Simulation summary

Within ωB97M-V/SMD//B3LYP-D4, Si-O bond cleavage in Si(OH)3-OH by HF2⁻ in aqueous solution (no further explicit waters, etchant at 1 mol/L, associative path) (remark: this method missed its lab check; with so few waters the separated reactants lie too high, so the etchant seems too reactive) is found to have a free energy of the pre-reaction complex with respect to the isolated reactants at 25 °C of -7.3 kJ mol⁻¹, a ΔG‡(TS1) vs. separated reactants (Si–F formation, 25 °C) of 27.7 kJ mol⁻¹, a ΔG_IM relative to the sum of the isolated reactants (adduct intermediate, T = 25 °C) of 9.6 kJ mol⁻¹, a ΔG‡ of the second TS (Si–O scission with H transfer, 25 °C) measured from the separated reactants of 20.7 kJ mol⁻¹ and a G_rel of the product complex (25 °C, reference: infinitely separated reactants) of -30.4 kJ mol⁻¹.
the aqueous cleavage of the In-N bond of In(OH)F(H2O)-NHIn(OH)2(H2O) (a cluster model of InN) by HF2⁻ (3 further explicit waters, etchant at 1 mol/L, a path on which the metal first binds the new group) was studied in ωB97M-V/SMD//B3LYP-D4 (remark: this method missed its lab check; includes the metal's uptake of water; the metal may hold too few waters; forms with a further bridge, which can be much lower, were left out), where its free energy of the pre-reaction complex with respect to the isolated reactants at 25 °C equals -43.8 kJ mol⁻¹, its ΔG‡(TS1) vs. separated reactants (In–F formation, 25 °C) equals -22.0 kJ mol⁻¹, its ΔG for forming the first intermediate, with the bond unbroken and a new non-water ligand on the metal, from the separate reactants at 25 °C equals -68.2 kJ mol⁻¹, its free energy of the second transition state (formation of the In–F bond) relative to the isolated reactants at 25 °C equals -36.5 kJ mol⁻¹, its ΔG of the second intermediate vs. separated reactants (bond intact, new ligand other than H2O on the metal, 25 °C) equals -75.7 kJ mol⁻¹ and its Gibbs free energy change from the isolated reactants to transition state 3 (indium–nitrogen bond scission) at 25 °C equals -4.5 kJ mol⁻¹.
Within ωB97M-V/C-PCM//B3LYP-D4, the aqueous cleavage of the Si-Si bond of SiH3-SiH3 (a cluster model of silicon) by HF with acetic acid (3 further explicit waters, etchant at 1 mol/L, its parts already together, direct path with no adduct) (remark: this method missed its lab check) is found to have a free energy of the pre-reaction complex with respect to the isolated reactants at 25 °C of 34.9 kJ mol⁻¹, a free energy of activation (ΔG‡) measured from the separate reactants for Si-Si bond rupture accompanied by Si-F bond formation and 4 hydrogen transfers at 25 °C of 109.4 kJ mol⁻¹ and a G_rel of the product complex (25 °C, reference: infinitely separated reactants) of -59.5 kJ mol⁻¹.
Within ωB97M-V/C-PCM//B3LYP-D4, the Si-Br cleavage reaction between the OH⁻ anion and halogen-etched silicon in aqueous media (cluster model: Si(SiH3)3-Br) (3 further explicit waters, etchant at 1 mol/L, direct path with no adduct) (remark: this method missed its lab check) is found to have a free energy of the pre-reaction complex with respect to the isolated reactants at 25 °C of 41.1 kJ mol⁻¹ and a G_rel of the product complex (25 °C, reference: infinitely separated reactants) of -100.8 kJ mol⁻¹.
Within PBE0-D3(BJ)/SMD//B3LYP-D4, Si-N bond scission by aqueous HF in SiH(OH)2-NHSiH3 (a model cluster for Si3N4) (3 further explicit waters, etchant at 1 mol/L, associative path) (remark: this method missed its lab check) is found to have a free energy of the pre-reaction complex with respect to the isolated reactants at 25 °C of 16.6 kJ mol⁻¹, a ΔG‡(TS1) vs. separated reactants (Si–F formation, 25 °C) of 52.8 kJ mol⁻¹, a ΔG_IM relative to the sum of the isolated reactants (adduct intermediate, T = 25 °C) of -13.3 kJ mol⁻¹, a Gibbs free energy of TS2 (Si–N bond cleavage) relative to the separated reactants at 25 °C of -4.3 kJ mol⁻¹ and a G_rel of the product complex (25 °C, reference: infinitely separated reactants) of -40.5 kJ mol⁻¹.
Within r²SCAN-D4/SMD//B3LYP-D4, the aqueous cleavage of the Si-N bond of Si(NHSiH3)3-NH2 (a cluster model of silicon nitride) by H2O2 (keeping its O-O bond) (3 further explicit waters, etchant at 1 mol/L, associative path) (remark: this method missed its lab check) is found to have a free energy of the pre-reaction complex with respect to the isolated reactants at 25 °C of 15.5 kJ mol⁻¹, a ΔG‡(TS1) vs. separated reactants (Si–O formation, 25 °C) of 44.2 kJ mol⁻¹, a ΔG_IM relative to the sum of the isolated reactants (adduct intermediate, T = 25 °C) of 5.2 kJ mol⁻¹, a Gibbs free energy of TS2 (Si–N bond cleavage) relative to the separated reactants at 25 °C of 11.6 kJ mol⁻¹ and a G_rel of the product complex (25 °C, reference: infinitely separated reactants) of -32.5 kJ mol⁻¹.
HF-assisted hydrolysis of the Si–N bond in the silicon nitride cluster model SiF3-N(SiH3)2 in aqueous solution (3 further explicit waters, etchant at 1 mol/L, associative path) was studied in LC-ωPBE-D3(BJ)/SMD//B3LYP-D4 (remark: this method missed its lab check), where its free energy of the pre-reaction complex with respect to the isolated reactants at 25 °C equals 34.1 kJ mol⁻¹, its activation free energy ΔG‡ from the isolated reactants to TS1 at 25 °C (H transfer with formation of the Si-F bond) equals 37.1 kJ mol⁻¹, its free-energy difference at 25 °C (first intermediate, an adduct, minus separated reactants) equals -4.0 kJ mol⁻¹, its ΔG of TS2 vs. separated reactants (H transfer, 25 °C) equals 21.0 kJ mol⁻¹, its Gibbs energy ΔG of the 2nd intermediate (addition complex) relative to the infinitely separated reactants at 25 °C equals 10.1 kJ mol⁻¹ and its ΔG(TS3, Si–O formation) vs. separated reactants at 25 °C equals 19.3 kJ mol⁻¹.
Within r²SCAN-D4/SMD//B3LYP-D4, the aqueous cleavage of the Si-O bond of Si(C3H7)(OH)2-OSiH3 (a cluster model of a low-k film or a silane's monolayer) by HF2⁻ (3 further explicit waters, etchant at 1 mol/L, associative path) (remark: this method missed its lab check) is found to have a free energy of the pre-reaction complex with respect to the isolated reactants at 25 °C of 7.8 kJ mol⁻¹, a ΔG‡(TS1) vs. separated reactants (Si–F formation, 25 °C) of 55.0 kJ mol⁻¹, a ΔG_IM relative to the sum of the isolated reactants (adduct intermediate, T = 25 °C) of 42.5 kJ mol⁻¹, a ΔG‡ of the second TS (Si–O scission with H transfer, 25 °C) measured from the separated reactants of 52.4 kJ mol⁻¹ and a G_rel of the product complex (25 °C, reference: infinitely separated reactants) of 9.4 kJ mol⁻¹.
Si-N bond scission by aqueous HF in Si(NH2)2F-NHSiH3 (a model cluster for Si3N4) (3 further explicit waters, etchant at 1 mol/L, associative path) was studied in LC-ωPBE-D3(BJ)/SMD//B3LYP-D4 (remark: this method missed its lab check), where its free energy of the pre-reaction complex with respect to the isolated reactants at 25 °C equals 17.7 kJ mol⁻¹, its ΔG‡(TS1) vs. separated reactants (Si–F formation, 25 °C) equals 24.3 kJ mol⁻¹, its free-energy difference at 25 °C (first intermediate, an adduct, minus separated reactants) equals -48.2 kJ mol⁻¹, its free energy of the second transition state (formation of the Si–O bond) relative to the isolated reactants at 25 °C equals 10.6 kJ mol⁻¹, its Gibbs energy ΔG of the 2nd intermediate (addition complex) relative to the infinitely separated reactants at 25 °C equals 5.7 kJ mol⁻¹ and its Gibbs free energy of TS3 (3 H transfers) relative to the separated reactants at 25 °C equals 4.2 kJ mol⁻¹.
Si–Si bond cleavage by HF in water at the (100)-like SiHF-Si edge site of the H-terminated Si10 cage cluster (3 further explicit waters, etchant at 1 mol/L, associative path) was studied in ωB97M-V/SMD//B3LYP-D4 (remark: this method missed its lab check), where its free energy of the pre-reaction complex with respect to the isolated reactants at 25 °C equals 26.8 kJ mol⁻¹, its free-energy difference at 25 °C (first intermediate, an adduct, minus separated reactants) equals 24.6 kJ mol⁻¹, its free energy of the second transition state (Si–Si bond breaking) with respect to the isolated reactants at 25 °C equals 71.7 kJ mol⁻¹, its Gibbs free energy change at 25 °C from the separated reactants to the second intermediate, with the bond broken and a new group bonded to the central atom equals 58.9 kJ mol⁻¹ and its G_rel of the product complex (25 °C, reference: infinitely separated reactants) equals -62.8 kJ mol⁻¹.
the breaking of the silicon-silicon bond in SiH2(SiH3)-SiH3 (a molecular model of silicon) by H3PO4 under aqueous conditions (3 further explicit waters, etchant at 1 mol/L, direct path with no adduct) was studied in ωB97M-V/SMD//B3LYP-D4 (remark: this method missed its lab check), where its free energy of the pre-reaction complex with respect to the isolated reactants at 25 °C equals 29.8 kJ mol⁻¹, its free energy of activation (ΔG‡) measured from the separate reactants for Si-Si bond rupture accompanied by Si-O bond formation and 2 hydrogen transfers at 25 °C equals 133.5 kJ mol⁻¹ and its G_rel of the product complex (25 °C, reference: infinitely separated reactants) equals -43.2 kJ mol⁻¹.
the aqueous oxidation of the Si-H bond of Si(AsH2)(SiH3)(OH)-H (a cluster model of silicon with arsenic) by HO2⁻ (3 further explicit waters, etchant at 1 mol/L, multistep oxidation) was studied in ωB97M-V/SMD//B3LYP-D4 (remark: this method missed its lab check), where its free energy of the pre-reaction complex with respect to the isolated reactants at 25 °C equals -11.4 kJ mol⁻¹, its ΔG‡(TS1) vs. separated reactants (Si–O formation, 25 °C) equals 17.0 kJ mol⁻¹, its ΔG_IM relative to the sum of the isolated reactants (adduct intermediate, T = 25 °C) equals -7.6 kJ mol⁻¹ and its G_rel of the product complex (25 °C, reference: infinitely separated reactants) equals -452.2 kJ mol⁻¹.
the aqueous oxidation of the Si-Si bond of Si(SiH3)(NH2)(OH)-SiH3 (a cluster model of silicon with nitrogen) by peracetic acid (3 further explicit waters, etchant at 1 mol/L, multistep oxidation) was studied in LC-ωPBE-D3(BJ)/SMD//B3LYP-D4 (remark: this method missed its lab check), where its free energy of the pre-reaction complex with respect to the isolated reactants at 25 °C equals 20.4 kJ mol⁻¹, its ΔG‡(TS1) vs. separated reactants (Si–O formation, 25 °C) equals 44.7 kJ mol⁻¹, its ΔG_IM relative to the sum of the isolated reactants (adduct intermediate, T = 25 °C) equals -6.1 kJ mol⁻¹, its Gibbs energy of the second transition state relative to the separated reactants (2 Si-O bonds form, Si-Si breaks and O-O breaks, 25 °C) equals 47.2 kJ/mol and its G_rel of the product complex (25 °C, reference: infinitely separated reactants) equals -544.2 kJ mol⁻¹.
Within LC-ωPBE-D3(BJ)/SMD//B3LYP-D4, the aqueous cleavage of the Si-O bond of Si(OSiH3)2(OH)-OH (a cluster model of SiO2) by F⁻ (3 further explicit waters, etchant at 1 mol/L, associative path) (remark: this method missed its lab check) is found to have a free energy of the pre-reaction complex with respect to the isolated reactants at 25 °C of 23.9 kJ mol⁻¹, a ΔG‡(TS1) vs. separated reactants (Si–F formation, 25 °C) of 47.9 kJ mol⁻¹, a ΔG_IM relative to the sum of the isolated reactants (adduct intermediate, T = 25 °C) of 35.6 kJ mol⁻¹, a Gibbs free energy of TS2 (Si–O bond cleavage with 2 H transfers) relative to the separated reactants at 25 °C of 97.8 kJ mol⁻¹ and a G_rel of the product complex (25 °C, reference: infinitely separated reactants) of 32.1 kJ mol⁻¹.
the reaction of the HF2⁻ anion with GeF3–SiH3 (model compound for SiGe) that cleaves the Ge–Si linkage in water (3 further explicit waters, etchant at 1 mol/L, associative path) was studied in LC-ωPBE-D3(BJ)/SMD//B3LYP-D4 (remark: this method missed its lab check), where its free energy of the pre-reaction complex with respect to the isolated reactants at 25 °C equals 28.6 kJ mol⁻¹, its free-energy difference at 25 °C (first intermediate, an adduct, minus separated reactants) equals -3.2 kJ mol⁻¹, its Gibbs energy change from the separated reactants to transition state 2 (formation of the Ge–F bond accompanied by hydrogen transfer) at 25 °C equals 11.2 kJ mol⁻¹, its Gibbs energy ΔG of the 2nd intermediate (addition complex) relative to the infinitely separated reactants at 25 °C equals 9.2 kJ mol⁻¹, its Gibbs free energy of TS3 (Ge-Si bond cleavage and H transfer) relative to the separated reactants at 25 °C equals 141.0 kJ mol⁻¹ and its G_rel of the product complex (25 °C, reference: infinitely separated reactants) equals -41.8 kJ mol⁻¹.
Within ωB97M-V/C-PCM//B3LYP-D4, Si-N bond scission by aqueous H3PO4 in Si(NH2)2F-NHSiH3 (a model cluster for Si3N4) (2 further explicit waters, etchant at 1 mol/L, associative path) (remark: this method missed its lab check) is found to have a free energy of the pre-reaction complex with respect to the isolated reactants at 25 °C of 8.4 kJ mol⁻¹, a ΔG‡(TS1) vs. separated reactants (Si–O formation, 25 °C) of 9.9 kJ mol⁻¹, a free-energy difference at 25 °C (first intermediate, an adduct, minus separated reactants) of -41.0 kJ mol⁻¹, a ΔG(TS2, 2 H transfers) vs. separated reactants at 25 °C of -17.4 kJ mol⁻¹, a Gibbs energy ΔG of the 2nd intermediate (addition complex) relative to the infinitely separated reactants at 25 °C of -52.6 kJ mol⁻¹ and a ΔG(TS3, Si–O formation) vs. separated reactants at 25 °C of -38.5 kJ mol⁻¹.
the cleavage by aqueous H3PO4 of the Si–N bond of Si(OH)2-NH in cyclic Si(OH)2NH(SiH2NH), a cluster model for silicon nitride (3 further explicit waters, etchant at 1 mol/L, associative path) was studied in ωB97M-V/C-PCM//B3LYP-D4 (remark: this method missed its lab check), where its free energy of the pre-reaction complex with respect to the isolated reactants at 25 °C equals 3.5 kJ mol⁻¹, its ΔG_IM relative to the sum of the isolated reactants (adduct intermediate, T = 25 °C) equals -48.7 kJ mol⁻¹, its Gibbs free energy of TS2 (Si–N bond cleavage) relative to the separated reactants at 25 °C equals -51.8 kJ mol⁻¹ and its G_rel of the product complex (25 °C, reference: infinitely separated reactants) equals -119.6 kJ mol⁻¹.
Within r²SCAN-D4/SMD//B3LYP-D4, Si–O bond cleavage at Si(OH)2-O in the Si(OH)2O(SiH2O) ring (a cluster model of strained SiO2) by H3PO4 in aqueous solution (3 further explicit waters, etchant at 1 mol/L, associative path) (remark: this method missed its lab check) is found to have a free energy of the pre-reaction complex with respect to the isolated reactants at 25 °C of 7.5 kJ mol⁻¹, a ΔG‡(TS1) vs. separated reactants (Si–O formation, 25 °C) of 17.2 kJ mol⁻¹, a free-energy difference at 25 °C (first intermediate, an adduct, minus separated reactants) of -13.9 kJ mol⁻¹, a Gibbs energy ΔG of the 2nd intermediate (addition complex) relative to the infinitely separated reactants at 25 °C of 7.2 kJ mol⁻¹, a ΔG‡(TS3) relative to separated reactants (Si–O scission + 2 H transfers, 25 °C) of 11.1 kJ mol⁻¹ and a G_rel of the product complex (25 °C, reference: infinitely separated reactants) of -91.5 kJ mol⁻¹.
Within ωB97M-V/SMD//B3LYP-D4, the aqueous oxidation of the Si-Sn bond of SiH2(OH)-SnH3 (a cluster model of SiGeSn) by H2O2 (3 further explicit waters, etchant at 1 mol/L, multistep oxidation) (remark: this method missed its lab check) is found to have a free energy of the pre-reaction complex with respect to the isolated reactants at 25 °C of 24.0 kJ mol⁻¹, a Gibbs free energy of the first transition state (Si–O formation, Si–Sn cleavage and H transfer) relative to the separated reactants at 25 °C of 62.6 kJ mol⁻¹, a ΔG of the intermediate vs. separated reactants (bond broken, new group bound to the center, 25 °C) of 52.6 kJ mol⁻¹, a Gibbs energy of the second transition state relative to the separated reactants (Sn-O forms, O-O breaks and H transfer, 25 °C) of 82.4 kJ/mol and a G_rel of the product complex (25 °C, reference: infinitely separated reactants) of -442.2 kJ mol⁻¹.
the reaction of the OH⁻ anion with GeH(SiH3)F–SiH3 (model compound for SiGe) that cleaves the Ge–Si linkage in water (3 further explicit waters, etchant at 1 mol/L, associative path) was studied in LC-ωPBE-D3(BJ)/SMD//B3LYP-D4 (remark: this method missed its lab check), where its free energy of the pre-reaction complex with respect to the isolated reactants at 25 °C equals 36.8 kJ mol⁻¹, its free-energy difference at 25 °C (first intermediate, an adduct, minus separated reactants) equals -5.9 kJ mol⁻¹, its Gibbs free energy change at 25 °C from the separated reactants to the second intermediate, with the bond broken and a new group bonded to the central atom equals 102.2 kJ mol⁻¹, its Gibbs free energy of TS3 (H transfer) relative to the separated reactants at 25 °C equals 100.1 kJ mol⁻¹ and its G_rel of the product complex (25 °C, reference: infinitely separated reactants) equals -19.7 kJ mol⁻¹.
the aqueous cleavage of the Si-N bond of Si(NH2)3-N(CH3)2 (a cluster model of SiCN) by water (3 further explicit waters, in pure water, associative path) was studied in r²SCAN-D4/SMD//B3LYP-D4 (remark: this method missed its lab check), where its free energy of the pre-reaction complex with respect to the isolated reactants at 25 °C equals -1.6 kJ mol⁻¹, its ΔG‡(TS1) vs. separated reactants (Si–O formation, 25 °C) equals 44.5 kJ mol⁻¹, its ΔG_IM relative to the sum of the isolated reactants (adduct intermediate, T = 25 °C) equals -19.3 kJ mol⁻¹, its Gibbs free energy of TS2 (Si–N bond cleavage) relative to the separated reactants at 25 °C equals -16.7 kJ mol⁻¹ and its G_rel of the product complex (25 °C, reference: infinitely separated reactants) equals -60.7 kJ mol⁻¹.
the aqueous oxidation of the Si-B bond of SiH2(OH)-BH3⁻ (a cluster model of boron-doped silicon) by peracetic acid (3 further explicit waters, etchant at 1 mol/L, one-step oxidation) was studied in r²SCAN-D4/SMD//B3LYP-D4 (remark: this method missed its lab check), where its free energy of the pre-reaction complex with respect to the isolated reactants at 25 °C equals 13.6 kJ mol⁻¹, its transition-state free energy relative to infinitely separated reactants at 25 °C (Si–O and B–O bonds form as Si–B and O–O bonds break) equals 52.6 kJ mol⁻¹ and its G_rel of the product complex (25 °C, reference: infinitely separated reactants) equals -470.1 kJ mol⁻¹.
Within ωB97M-V/SMD//B3LYP-D4, the aqueous oxidation of the Si-Si bond of Si(SiH3)(OH)2-SiH3 (a cluster model of silicon) by peracetic acid with HF (3 further explicit waters, etchant at 1 mol/L, its parts already together, multistep oxidation) (remark: this method missed its lab check) is found to have a free energy of the pre-reaction complex with respect to the isolated reactants at 25 °C of 12.6 kJ mol⁻¹, an activation free energy ΔG‡ from the isolated reactants to TS1 at 25 °C (H transfer with formation of the Si-O bond) of 65.2 kJ mol⁻¹, a ΔG_IM relative to the sum of the isolated reactants (adduct intermediate, T = 25 °C) of 61.3 kJ mol⁻¹, a free energy of the second transition state (formation of the Si-O bond, cleavage of the Si-Si and O-O bonds and 3 hydrogen transfers) with respect to the isolated reactants at 25 °C of 79.2 kJ mol⁻¹ and a G_rel of the product complex (25 °C, reference: infinitely separated reactants) of -536.3 kJ mol⁻¹.
Within PBE0-D3(BJ)/SMD//B3LYP-D4, the aqueous cleavage of the Si-N bond of Si(NH2)2F-NHSiH3 (a cluster model of silicon nitride) by HO2⁻ (keeping its O-O bond) (3 further explicit waters, etchant at 1 mol/L, associative path) (remark: this method missed its lab check) is found to have a free energy of the pre-reaction complex with respect to the isolated reactants at 25 °C of 9.7 kJ mol⁻¹, a ΔG‡(TS1) vs. separated reactants (Si–O formation, 25 °C) of 30.4 kJ mol⁻¹, a free-energy difference at 25 °C (first intermediate, an adduct, minus separated reactants) of -3.9 kJ mol⁻¹, a Gibbs energy ΔG of the 2nd intermediate (addition complex) relative to the infinitely separated reactants at 25 °C of 25.6 kJ mol⁻¹, a Gibbs free energy change from the isolated reactants to transition state 3 (silicon–nitrogen bond scission) at 25 °C of 37.0 kJ mol⁻¹ and a G_rel of the product complex (25 °C, reference: infinitely separated reactants) of -21.7 kJ mol⁻¹.